With SevenNet-0+D3(BJ) (machine-learned potential), we obtain for Y2GeSiO7 [Cm] a heat of formation of -3.0 eV per atom.